DFT results

According to DFT (r2SCAN), Ta at the Mo/TiN coincidence phase boundary, (110) plane of Mo against the Ti-terminated (111) plane of TiN (most favorable segregation site, 1 solute per 0.98 nm², supercell with 14:13 surface cells, rotation angle 0.8°, in-plane strains in TiN of 0.2% and -2.7%) (remark: an idealized interface, with no sites tried inside the TiN) has a shortest Ta-Mo distance from the solute of 2.69 Å, a Bader charge of the Ta solute of 0.63 e, a Hirshfeld magnetic moment of the Ta solute of 0.00 μB and a Voronoi volume of the Ta solute of 15.9 Å³.

According to DFT (r2SCAN), Ta at the Σ5 (210)/[001] symmetric tilt GB in body-centred cubic Mo (solute at its minimum-energy site, area per solute 0.89 nm²) has a shortest Ta-Mo distance from the solute of 2.75 Å, a Bader charge of the Ta solute of 0.68 e and a Voronoi volume of the Ta solute of 18.4 Å³.